zb-AlN:Mg,Si with Mg on 25% and Si on 25% of cation sites, stress-free, one quasi-random Al24Mg12Si12N48 cell; r²SCAN+rVV10 (remark: not checked against measurements); lattice parameter a: 4.385 Å
a free-standing (101) film of 7 cation layers cut from monoclinic (P21/c) ZrO2, bare; PBEsol on r²SCAN+rVV10 geometries (remark: not checked against measurements); γ_surf (mean of both faces): 1.61 J/m^2; E_rel (reference: bulk monoclinic P21/c): 595.8 meV per cation; unsigned vacuum potential jump ΔV_vac between opposite faces: 0.00 eV
gaseous MoO2Cl2(py), name: dichlorodioxo(pyridine)molybdenum; binary-encounter-Bethe (BEB) theory on Hartree-Fock orbitals with an ωB97M-V threshold (remark: not checked against measurements; Hartree-Fock's electronic state may differ from DFT's); electron-impact ionisation rate coefficient for Maxwellian electrons at kT = 2 eV: 3.1e-16 m³/s; electron-impact ionisation rate coefficient for Maxwellian electrons at kT = 3 eV: 3.1e-15 m³/s; electron-impact ionisation rate coefficient for Maxwellian electrons at kT = 5 eV: 2.4e-14 m³/s; electron-impact ionisation rate coefficient for Maxwellian electrons at kT = 10 eV: 1.4e-13 m³/s
MeNH2 adsorbed on bare NiAl(110), coverage 1.08 per nm², intact; vdW-DF2 (remark: the same calculation in r2SCAN+rVV10 missed its lab check); ΔE_ads (negative means binding): -0.82 eV
RuSi growth by thermal ALD on CsCl-type RuSi(110) with Ru/Si termination (RuF5 pulsed first, SiH3N(CH3)2 second), doses: 10 Pa for 2 s then 100 Pa for 10 s, with 5 s purges; a mean-field microkinetic model on optB88-vdW//rev-vdW-DF2 (worse than guessing on published processes) (remark: this model missed its lab check; some by-products' volatility is assumed; saturation is unsure, as dense layers rebuild the surface; self-limited growth, off the film's composition, with solid C favoured; the amount may depend on the film's assumed reach); net areal density of Ru atoms added per cycle at 400 °C: 0.37 atoms/nm²; net areal density of Si atoms added per cycle at 400 °C: 0.56 atoms/nm²
Sr-substituted polar orthorhombic Hf0.75Zr0.25O2 with Sr on 6.25% of cation sites and 3.12% of the O sites vacant to compensate it, stress-free, one quasi-random Hf23Zr7Sr2O62 cell, single domain, axis 1 the long one and 3 along the polarization as counted from fluorite; DFT-PBEsol (remark: not checked against measurements); stress-form piezoelectric constant (e33): -1.34 C/m²; stress-form piezoelectric constant (e31): -1.21 C/m²; stress-form piezoelectric constant (e32): -1.63 C/m²; stress-form piezoelectric constant (e15): -0.25 C/m²; stress-form piezoelectric constant (e24): 0.54 C/m²
amorphous Al2O3 with 7.2 OH/nm², reaction [C4H9O3P]H* + MoF6 → [C4H9O3P]MoF5* + HF at a full inhibitor layer of butylphosphonic acid (bound by BuPO3H2 + OH* → PC4H10O3* + H2O; 5.4 per nm²), 1.11 nm² cell, gas at 10 Pa; transition-state theory on optB88-vdW//r²SCAN+rVV10 (remark: not checked against measurements; one patch of a glass that a learned potential made; the reference layer relaxed to a lower form; the slab has a lower form; with estimated vibrations); Arrhenius parameter Ea for the rate constant from the adsorbed state at 400 °C: 1.49 eV; log10 of the surface reaction rate constant relative to the adsorbed state, k in s⁻¹, T = 400 °C: -0.1; log10(k_rev/s⁻¹) at 400 °C: 8.4; log10 of the reaction probability per surface collision at 400 °C: -12.8
gas-phase reaction InMe2Et → InHMe2 + C2H4; CCSD(T)//PBE0-D3(BJ) (remark: not checked against measurements); reaction enthalpy ΔHr at T = 298 K: 97.8 kJ/mol
adsorbate-free Si(100) with buckled Si-Si dimers in a p(2×2) arrangement, Si atom (bonded to 3 H and N; one of 3 alike) of intact adsorbed trisilylamine, coverage 0.85 per nm²; r²SCAN ΔSCF on r²SCAN+rVV10 geometries (remark: not checked against measurements; at best metastable, as a reacted form is lower); chemical shift of the silicon 2p3/2 binding energy relative to silicon bound to 3 H and N in SiH3(NSi2H6) vapour: -0.47 eV; initial-state part of the Si 2p3/2 shift (relative to Si bonded to 3 H and N in gaseous SiH3(NSi2H6)): 1.49 eV; final-state (screening) part of the Si 2p3/2 shift (relative to Si bonded to 3 H and N in gaseous SiH3(NSi2H6)): -1.96 eV
gas-phase dissociative ionization e⁻ + SnCl2(NMe3) → SnCl(NMe3)⁺ + Cl + 2 e⁻; B2GP-PLYP-D3(BJ)//ωB97X-D3(BJ) (remark: not checked against measurements); reaction threshold energy from thermochemistry at 0 K: 10.00 eV
polar orthorhombic (Pca21) Hf0.5Zr0.5O2 with Y on 6.25% of the cation sites and Ta on 6.25% of the cation sites, (001) film at -2% biaxial strain, one quasi-random Hf14Zr14Y2Ta2O64 cell, single domain, axis 1 the long one and 3 along the polarization as counted from fluorite; DFT (r2SCAN) (remark: not checked against measurements); stress-form piezoelectric constant (e33): -0.72 C/m²; stress-form piezoelectric constant (e31): -1.03 C/m²; stress-form piezoelectric constant (e32): -1.61 C/m²; stress-form piezoelectric constant (e15): -0.06 C/m²; stress-form piezoelectric constant (e24): 0.85 C/m²
bare (110)-oriented molybdenum surface, C atom (in C5H15N2Si; bonded to 3 H and Si) of reacted SiMe2(NMe2)2 (split into C5H15N2Si (on Mo) and CH3 (on Mo)), coverage 0.89 per nm²; r²SCAN ΔSCF on r²SCAN+rVV10 geometries (remark: not checked against measurements; other products may be lower); binding-energy shift ΔEB of the C 1s level from that of C bound to 3 H and Si in gaseous (CH3)2Si[N(CH3)2]2 after addition of the adsorbate-free surface's work function φ: -0.94 eV; initial-state part of the C 1s shift (relative to C bonded to 3 H and Si in gaseous SiMe2(NMe2)2, after adding the adsorbate-free surface's work function): 1.36 eV; final-state (screening) part of the C 1s shift (relative to C bonded to 3 H and Si in gaseous SiMe2(NMe2)2, after adding the adsorbate-free surface's work function): -2.30 eV
AuAl2 in #225, fluorite-type structure, in tension along [100], other stresses relaxed; DFT (r2SCAN) (remark: past the first instability in r2SCAN); true tensile stress at 32.5% strain: 20.8 GPa; true tensile stress at 35% strain: 21.1 GPa; true tensile stress at 37.5% strain: 20.9 GPa; true tensile stress at 40% strain: 20.6 GPa
amorphous phase of In-Ga-Zn-O with 2:1:2 cation stoichiometry, Ga atom (with a share of the trapped electrons; neighbours O at 1.90, 1.94 and 1.97 Å; nearest metal In at 2.75 Å; 1.58 Å from the defect) at an O vacancy (charge 0; the missing O was bonded to 3 In and 1 Ga; nearest metals Ga at 1.6 Å, In at 1.9 Å, In at 2.4 Å, In at 2.4 Å and Ga at 3.5 Å); HSE06 ΔSCF on r²SCAN geometries (remark: not checked against measurements; a learned potential made the glass); Ga 2p chemical shift in binding energy, referenced to the average of all Ga sites in the defect-free film: -0.34 eV
amorphous phase of In-Ga-Zn-O with 2:2:1 cation stoichiometry, H atom (of a hydroxyl; nearest O at 0.977 and 1.81 Å; its O has In at 2.09 Å (which has 5 O), In at 2.28 Å (6 O)) at interstitial H (charge +1; as a hydroxyl; nearest metals In at 2.4 Å, In at 2.6 Å, Ga at 2.7 Å, In at 3.1 Å and In at 3.3 Å); DFT (r2SCAN) (remark: such values missed their lab check, which had only other elements; a learned potential made the glass; includes a lasting rearrangement of the glass); C_Q(²H): 0.259 MHz; asymmetry parameter η of the electric field gradient tensor: 0.06
wurtzite AlN in #186, nearest-neighbor Sc_Al–H_i pair, charge +1, Cs symmetry; PBEsol at r²SCAN's lattice; H-N bond distance at the defect site: 1.048 Å; H···N distance from the defect H atom to the nearest acceptor it points toward: 2.119 Å
amorphous Ta2O5 with 4.7 OH/nm², reaction HfCp2Cl2 → HfC10H10Cl* + Cl* (HfCp2Cl2 = dichlorobis(cyclopentadienyl)hafnium), 1.27 nm² cell; optB88-vdW//r²SCAN+rVV10 (remark: r2SCAN+rVV10 missed its lab check on barriers; one patch of a glass that a learned potential made; the slab has a lower form); ΔE‡ (from the adsorbed state): 0.68 eV; energy of the transition state with respect to the separated reactants: -0.90 eV
SiCl4/α-cristobalite SiO2(101) with 4.9 Si–H nm⁻², coverage 0.61 per nm², intact; rev-vdW-DF2//r²SCAN+rVV10 (remark: not checked against measurements); ΔE_ads (negative means binding): -0.28 eV
interstitial H near the interface of amorphous Hf0.5Zr0.5O2 on amorphous SiO2, 4.5 Å into the amorphous Hf0.5Zr0.5O2 from interface 1, bonded to 1 O at charge +2, bonded to 1 Hf + 1 Zr at charge -2; TASK (remark: one site in one model; the H stays a proton, with its electrons on the stack's own atoms; its depth differs with its charge; the same calculation in HSE06 missed its lab check); effective Hubbard correlation energy U of the defect at charge 0: -2.90 eV; effective Hubbard correlation energy U of the defect at charge -1: 2.59 eV
amorphous InGaZnO4, In atom (bonded to 6 O at 2.14 to 2.32 Å), defect-free, quenched sample 2; DFT (r2SCAN) (remark: such values missed their lab check, which had only other elements; a learned potential made the glass); C_Q (e²qQ/h) of ¹¹⁵In: -78 MHz; asymmetry parameter η of the electric field gradient tensor: 0.70
gaseous HfCp2⁺, doublet, cation of: bis(cyclopentadienyl)hafnium; ωB97X-D3(BJ); zero-point energy correction: 4.617 eV
GeCl4 adsorbed on bare Ru(0001), coverage 0.99 per nm², reacted: split into GeCl (on Ru) and 3 × Cl (on Ru), 3 Ge-Cl bonds opened; r²SCAN+rVV10; min. d(Cl–Ru), adsorbate Cl to surface Ru: 2.44 Å; min. d(Ge–Ru), adsorbate Ge to surface Ru: 2.43 Å
MgO in #225, S_O center, in its lowest form at each charge; DD-r²SCAN (remark: not checked against measurements); V_rel (q = 0): 16.8 Å3; slope of the defect formation energy versus biaxial strain in the (001) plane (tensile positive) for charge state 0: -264 meV/%; slope of defect formation energy vs. axial tensile strain, uniaxial stress in the [110] direction, q = 0: -124 meV/%
an extra Ru atom in amorphous Zr41Si11N48, relaxed from the largest voids, mean over sites; DFT (r2SCAN) (remark: not checked against measurements; a learned potential made the glass); formation energy with μ_Ru = E(bulk Ru): 0.42 eV
HfO2(-111) (monoclinic, fluorinated, F coverage 18.3 nm⁻²), N atom (bonded to 2 C and Hf; one of 2 alike) of intact adsorbed Hf(NMe2)4, coverage 0.76 per nm²; PBEsol ΔSCF on r²SCAN+rVV10 geometries (remark: not checked against measurements; the surface is metastable, as it has a lower form; a bond of the surface opens); N 1s CLS vs. the N site with one Hf and 2 C as bonded neighbours in gas-phase TDMAHf: 1.71 eV
wurtzite GaN with La on 16.7% of the cation sites, (0001) film at -1% biaxial strain, one quasi-random Ga40La8N48 cell; DFT (LDA) (remark: not checked against measurements); static dielectric tensor component ε11 = ε22 at constant strain (3 ∥ c): 12.89; static dielectric constant along c at fixed strain: 14.69
hexagonal La2O3 in #164, C_La center; DFT (r2SCAN); closest carbon–oxygen distance, charge state +1: 1.31 Å; C off-site displacement, q = +1: 0.79 Å; closest carbon–oxygen distance, charge state -1: 1.29 Å; C off-site displacement, q = -1: 1.70 Å
4H-SiC, Co_C center, on the 2a site with 4 Si neighbours at a mean 1.89 Å; hybrid DFT (HSE06); closest cobalt–carbon distance, charge state -1: 2.04 Å; Co off-site displacement, q = -1: 1.60 Å
Al(CH3)2Cl* + RhF6* → Al(CH3)2ClF* + RhF5* on RhAl(110) (Al/Rh termination); harmonic transition-state theory on r²SCAN+rVV10//rev-vdW-DF2 (remark: the same calculation in rev-vdW-DF2 missed its lab check on barriers; no saddle, as the path falls straight to the products; further bonds break past the saddle); log10 of the reverse rate constant in s⁻¹ at 300 °C, per site at unit coverages: -23.1
*HCN → *CN + *H over Cu(111); RPBE//rev-vdW-DF2 (remark: not checked against measurements); ΔEr (each adsorbed species calculated separately): -0.27 eV
Si-Si oxidation in SiH2(OH)-Si(SiH3)(GeH3)2 (SiGe model cluster) by H2O2(aq), 3 further explicit waters, etchant at 1 mol/L, an alternative to the lowest path found, multistep oxidation; r²SCAN-D4/SMD//B3LYP-D4 (remark: this method missed its lab check); overall free-energy barrier ΔG‡ (25 °C, largest climb from the reactants or any earlier minimum): 59.2 kJ/mol
amorphous In-Ga-Zn oxide (In:Ga:Zn = 1:3:2), Ga atom (neighbours O at 1.89, 1.97, 1.97 and 2.06 Å; H at 1.64 Å; nearest metal Ga at 3.02 Å; 1.64 Å from the defect) at interstitial H (charge -1; as H on metal; nearest metals Ga at 1.6 Å, Zn at 1.8 Å, Ga at 3.0 Å, Ga at 3.3 Å and Zn at 3.4 Å); DFT (r2SCAN) (remark: such values missed their lab check; a learned potential made the glass; usually not the lowest form at this charge; the sign means little, as η is near 1); ⁷¹Ga C_Q: -15.2 MHz; asymmetry parameter η of the electric field gradient tensor: 0.90